First-principles data

TiMnFePt (No. 216), biaxially strained by +1.5% in the (001) plane
functional: MACE-MPA-0 (machine-learned potential)
total energy per atom referenced to zero strain: 2.039 meV atom⁻¹
mean in-plane stress σ_∥ (positive = tensile): 1.643 GPa

delafossite CuAlO2 (R-3m), +1% uniaxial strain along [1-100]
functional: r2SCAN
total energy per atom referenced to zero strain: 0.805 meV atom⁻¹
uniaxial stress (tension positive): 2.882 GPa

GaAl2P3 (P3m1), -0.8% uniaxial strain along [0001]
functional: MACE-MPA-0 (machine-learned potential)
total energy per atom referenced to zero strain: 0.604 meV atom⁻¹
uniaxial stress (tension positive): -1.158 GPa

Ba₃In₂O₆ (No. 139), biaxially strained by -2.4% in the (001) plane
functional: SCAN
total energy per atom referenced to zero strain: 16.02 meV atom⁻¹
mean in-plane stress σ_∥ (positive = tensile): -5.936 GPa